Computed values

formula	case	theory	remark	shortest N-Ti bond length between adsorbate and surface [Å]
SiH(NMe2)3 adsorbed on bare TiN(111), ending in Ti	coverage 1.08 per nm², intact	vdW-DF2	at best metastable, as a reacted form is lower in r2SCAN+rVV10	2.29